Computed values

- tetragonal Sc<sub>3</sub>HfCu<sub>2</sub> [No. 123]: GGA-PBEsol cell volume per atom 18.4 Å³ per atom